First-principles data

gaseous Cu(OAc)2⁻, rearranged, anion of: bis(acetato)copper / ωB97M-V//ωB97X-D3(BJ) / multiplicity of the electronic ground state: 1
gaseous ReBr⁻, anion of: rhenium monobromide / ωB97M-V//ωB97X-D3(BJ) / multiplicity of the electronic ground state: 6
gaseous Cu(allyl)2 / ωB97M-V//PBE0-D3(BJ) / ground-state spin multiplicity (2S+1): 2
gaseous Zr(MeCp)2Me⁺, cation of: methylbis(methylcyclopentadienyl)zirconium / ωB97M-V//ωB97X-D3(BJ) / multiplicity of the electronic ground state: 1